First-principles data

According to DFT (r2SCAN), AlGaAg$_{2}$S$_{4}$ (I$\bar{4}$) has a bulk modulus K of 69 GPa.
According to r2SCAN+rVV10, C$_{6}$H$_{9}$ClN$_{2}$O$_{6}$S (P2$_{1}$) has a bulk modulus K of 22 GPa.
According to DFT (r2SCAN), Sc5Cu4Au (P4/mmm) has a bulk modulus K of 100 GPa.
According to DFT (r2SCAN), AlIrCoMn (F$\bar{4}$3m) has a bulk modulus K of 186 GPa.
According to r2SCAN+U, V$_{5}$Pr$_{4}$Si$_{4}$O$_{22}$ (P$\bar{1}$) has a bulk modulus K of 166 GPa.
According to DFT (r2SCAN), orthorhombic Ta$_{3}$N$_{5}$ has a bulk modulus K of 260 GPa.
According to r2SCAN+rVV10, Rb2Si2S5 (C2/c) has a bulk modulus K of 18 GPa.
At the DFT (r2SCAN) level, Zn$_{2}$Ba$_{2}$GeSi (P4mm) shows a bulk modulus K of 34 GPa.
At the DFT (r2SCAN) level, Zn$_{4}$Sr$_{2}$Ge$_{3}$Si (P$\bar{4}$m2) shows a bulk modulus K of 67 GPa.
According to DFT (r2SCAN), SnIn$_{2}$AuBa (I4mm) has a bulk modulus K of 52 GPa.
At the DFT (r2SCAN) level, Cu$_{4}$NiYb (F$\bar{4}$3m) shows a bulk modulus K of 121 GPa.
At the DFT (r2SCAN) level, Pt$_{2}$CrSi$_{3}$ (Pmc2$_{1}$) shows a bulk modulus K of 190 GPa.